Q: What does r²SCAN give for Y₂MgZrO₆ [P2₁/c]?
A: The compression modulus is 157 GPa.